Simulation summary

Calculations on Sr2AgIn3 in Cm with TPSS yield a N(E) within ~0.2 eV of E_F of 0.512 states/eV per atom.

Calculations on TiPd2 in I4/mmm with SOGGA11 yield a calculated band-gap energy of 0.00 eV.

With r2SCAN, we obtain for MgSc2O in R-3m an average volume per atom of 17.2 Å^3/atom.

Calculations on PdAg2Sn4 in R-3m with r2SCAN yield a density of 8.140 g/cm³, an average nearest-neighbour interatomic distance of 2.782 Å, a unit-cell parameter a of 4.391 Å, a lattice parameter c of 29.21 Å and a mean bond length between the Ag site and its 8 nearest neighbours of 2.908 Å.

Calculations on ErHBr2 in P63/mmc with rVV10 yield a spin polarization around the Fermi energy of -91.86 % and a largest single-site spin moment (m_max) of 2.779 μ_B.

Calculations on SrSnF6 in R-3 with r2SCAN yield a calculated band-gap energy of 6.70 eV.

With PBEsol, we obtain for CaAl2TiO6 in R-3 a m_e* of 2.33 m0.

Calculations on Cs3K2AgSb2 in R-3m ((0001) in-plane biaxial strain of -4.5%) with TPSSh yield an average volume per atom of 39.6 Å^3/atom.

With WC, we obtain for tetra-auricupride (AuCu) (-2.4% strain applied along the [001] axis) (remark: doubtful) a mean magnitude of the group velocity on the Fermi surface of 9.407 10⁵ m/s.

Calculations on Ni8Sn in I4/mmm (-3% biaxial strain in the (001) plane) with r²SCAN+SOC yield a N(E) within ~0.2 eV of E_F of 1.081 states/eV per atom, a largest single-site spin moment (m_max) of 0.547 μ_B and a maximum absolute local orbital moment of 0.031 μ_B.

Calculations on CdHfO3 in R-3 with PBEsol yield an average volume per atom of 13.0 Å^3/atom.

With PBEsol, we obtain for SrLaRh2N2 in P-4m2 (remark: without LO-TO splitting) an ω_max(Γ) of 803 cm⁻¹.

With r²SCAN+rVV10, we obtain for CoPt2NiSi2 in R3m (+1.5% biaxial strain in the (0001) plane, other dimensions held) a N(E) within ~0.2 eV of E_F of 0.340 states/eV per atom, an elastic strain energy of 9.561 meV per atom and an average in-plane normal stress (+ tensile, − compressive) of 7.231 GPa.

With r²SCAN+rVV10+SOC, we obtain for YNiB2 in Amm2 (external pressure of 2 GPa) a N(E) within ~0.2 eV of E_F of 0.578 states/eV per atom and a mean magnitude of the group velocity on the Fermi surface of 2.824 10⁵ m/s.

With r2SCAN, we obtain for NaAg2BiBr3Cl3 in P1 a calculated smallest direct gap of 2.892 eV.

Calculations on TiSnO4 in I-4m2 with DD-RSH-CAM yield a calculated band-gap energy of 5.28 eV.

Calculations on Sc4In3GaO12 in P-1 with MACE-MPA-0 (machine-learned potential) (remark: without LO-TO splitting) yield an ω_max(Γ) of 627 cm⁻¹.

With r²SCAN+D3(BJ), we obtain for SrTa2S6 in P-31m (remark: doubtful) a m_e* of 1.24 m0.

Calculations on In2S in Cmcm with HSE06 (remark: without LO-TO splitting) yield an ω_max(Γ) of 151 cm⁻¹.

With r²SCAN+D3(BJ), we obtain for SrCaMg4Ga2Sn2 in Amm2 a N(E) within ~0.2 eV of E_F of 0.258 states/eV per atom.

Calculations on xenotime-type LuPO4 (+3% strain applied along the [001] axis) with r²SCAN+D4 yield an elastic strain energy of 9.678 meV per atom and a uniaxial normal stress (compression negative) of 8.808 GPa.

With PET-OMat-S (machine-learned potential), we obtain for Ti2Si in P63/mmc an average volume per atom of 15.1 Å^3/atom.

Calculations on PoSe2 in C2/m with HSE06+D3 (remark: doubtful: the cell's symmetry or starting geometry may have kept it from a lower structure) yield a lowest zone-centre optic mode frequency (negative when imaginary) of -26.10 cm⁻¹.

With PBEsol, we obtain for ordered In0.75Al0.25N in R3m a lowest zone-centre optic mode frequency (negative when imaginary) of 62.76 cm⁻¹.

With MACE-MPA-0 (machine-learned potential), we obtain for CaPtGe in P63/mmc (remark: without LO-TO splitting) an ω_max(Γ) of 195 cm⁻¹.

With v2-sregTM, we obtain for Sc2IrCu in Fm-3m a N(E) within ~0.2 eV of E_F of 0.589 states/eV per atom and a mean magnitude of the group velocity on the Fermi surface of 4.880 10⁵ m/s.

With HLE16, we obtain for Hf2TiS3Se3 in P3m1 a harmonic average of the effective mass of holes over crystal directions of 0.268 m0.

Calculations on Zr2ZnAl3 in P63/mmc with PBEsol yield an intrinsic resistivity at 300 K of 30.4 μΩ·cm.

Calculations on Sr3Si5 in P-62m with WC yield a calculated band-gap energy of 0.00 eV.

With PET-OMat-S (machine-learned potential), we obtain for RuCu8 in I4/mmm a Voigt–Reuss–Hill shear modulus of 49.41 GPa, an aggregate Young's modulus Y (VRH) of 133.9 GPa, an elastic tensor component C11 of 233.8 GPa, an elastic tensor component C12 of 87.56 GPa, an elastic tensor component C13 of 141.4 GPa and an elastic tensor component C33 of 175.5 GPa.

Calculations on Sc2FeCuCo4C2 in I4/mmm (external pressure of 2 GPa) with HSE06 yield an average volume per atom of 10.8 Å^3/atom.

With WC, we obtain for Sc2Ru3Al in Cmmm a calculated band-gap energy of 0.00 eV.